Simulation summary

Formula, Symmetry, Case, Theory, Remark, Result
MgMnO3, R-3, "neutral Mn interstitial, 40-atom cell", r2SCAN meta-GGA, -, total magnetization of the cell 4.999 Bohr magnetons; maximum spin magnetic moment on a single atom 3.353 Bohr magnetons
ordered Cd0.75Zn0.25O(010) surface, #12, d_slab = 6.6 Å, r2SCAN0+D4, -, EA 4.01 eV
ordered Sn0.375Si0.125Ge0.5, #8, "Bi substituting for Sn (Bi(Sn)) (site 1 of 3), 1-in-12 replacement", r2SCAN meta-GGA, -, computed ε(lowest unoccupied) − ε(highest occupied) 0.000 eV
BiCuSeO(100) surface, #129, d_slab = 5.9 Å, PBE+D3, -, workfunction 4.00 eV
Fe2CoNi3(100) surface, #5, d_slab = 8.1 Å, DFT (PBE), -, avg. NN distance rNN 2.439 Å; film thickness (nucleus to nucleus) 6.119 Å; minimum atomic pair distance r_min 2.410 Å
LiFeSSe, P3m1, "(11-20) surface, 8.8 Å film", DFT (PBEsol), doubtful, computed band gap 0.00 eV
InGaZnO4, R3m, "Bi substituting for Zn, 1 in 4", DFT (PBEsol), -, a 3.355 Å; lattice parameter c 26.61 Å; average distance from the dopant site to its 4 nearest neighbors 2.243 Å; change in cell volume per atom 5.489 %
SnGeSi18, Cm, -, r2SCAN meta-GGA, -, formation energy from the elements 0.05 eV atom⁻¹